Computed values

## gaseous BeMe2⁺, doublet, cation of: dimethylberyllium
ωB97X-D3(BJ) results
shortest Be-C distance (center to ligand): 1.680 Å
longest Be-C distance (center to ligand): 1.907 Å
C-Be-C angle: 180 degrees